In2GaP2Sb (Cm) was studied in DFT (LDA), where its calculated band gap equals 0.0 eV.
Within r²SCAN+rVV10, a (100) slab of cobalt palladium phosphide CoPdP (P4/nmm) (film 8.9 angstroms in thickness) is found to have a calculated band gap of 0.0 eV.
Within hybrid DFT (HSE06), the Mn-Ir compound Mn3Ir (Pm-3m) is found to have a calculated band gap of 0.0 eV. Experimentally, Mn3Ir (L12 (AuCu3 type), Pm-3m) has a band gap of 0 eV (metallic, no gap).
the scandium zirconium nitride Sc2Zr3N4 (P-3m1) was studied in HISS, where its calculated band gap equals 0.0 eV.
Al2AsSb(11-20) surface (P3m1) (film 6.3 angstroms in thickness) was studied in DFT-PBEsol, where its calculated band gap equals 0.6 eV.
Within DFT (r2SCAN), a (100) film of Rh-Ni-Zn compound Rh4NiZn (film thickness ~13 Å, plane indexed on the ordered lattice, Pt replacing the outermost Ni atoms) is found to have a calculated band gap of 0.0 eV.
A (100) film of Ta-Ga compound Ta5Ga3 (film thickness ~10 Å) was studied in MGGAC, where its calculated band gap equals 0.0 eV.
Within hybrid DFT (HSE06), a (001) slab of Cr-Al compound CrAl8 (I4/mmm) (film 5.9 angstroms in thickness) is found to have a calculated band gap of 0.0 eV.
Within HISS+SOC, the Sr-Ag compound SrAg4 (I4/mmm) is found to have a calculated band gap of 0.0 eV.
Within BEEF-vdW, the Ti-Sn-Pb compound Ti6SnPb (F4_132) is found to have a calculated band gap of 0.0 eV.
Within DFT (LDA), a (101) slab of Sc-Au-In compound Sc5Au4In (P4/mmm) (film 13.2 angstroms in thickness) is found to have a calculated band gap of 0.0 eV.
The (100) surface of Ga2BN2P (Imm2) (4.8 Å film) was studied in HISS, where its calculated band gap equals 2.0 eV.
A (100) slab of Nb-Ni compound NbNi8 (I4/mmm) (film 11.2 angstroms in thickness) was studied in hybrid DFT (HSE06), where its calculated band gap equals 0.0 eV.
MgAg2GeTe4(100) surface (I-42m) (film 12.7 angstroms in thickness) was studied in WC, where its calculated band gap equals 0.4 eV.
Within hybrid DFT (HSE06), the (100) surface of Pt4Cu3 (I4/mmm) (4.1 Å film) is found to have a calculated band gap of 0.0 eV.
ZrInSeS(11-20) surface (R3m) (film 5.4 angstroms in thickness) was studied in hybrid DFT (HSE06), where its calculated band gap equals 0.0 eV.